interstitial O near the interface of HfO2 on Si(001), 0.6 Å into the Si from interface 2, the lower (001) face of Si against HfO2, bonded to 2 Si at charge 0, bonded to 1 Hf + 1 Si at charge -2 by r²SCAN (remark: one site in one model; shallow levels aren't counted) -> Fermi-level-independent charge state within the band gap of Si 0.00 e
regular Si atom (as a self-trapping site) near the interface of HfO2/SiO2 on Si(110), 0.2 Å into the amorphous HfO2 from interface 3, the second interface of SiO2 with HfO2, at a site bonded to 4 O by HISS (remark: one site in one model; shallow levels aren't counted) -> Fermi-level-independent charge state within the band gap of Si 0.00 e
N occupying a lattice site of Si with additional H near the interface between a film of Si4O5N2 and its Si(001) substrate, 2.1 Å into the Si from interface 1 by HISS (remark: one site in one model; shallow levels aren't counted; the passivant doesn't stay bonded at the defect; includes a wider rearrangement of the stack) -> Fermi-level-independent charge state within the band gap of Si 0.00 e
V_N defect in the interface region of Si2N2O on Si(001), 0.4 Å into the amorphous Si2N2O from interface 1, at a site bonded to 3 Si by HISS (remark: one site in one model; shallow levels aren't counted) -> Fermi-level-independent charge state within the band gap of Si 1 e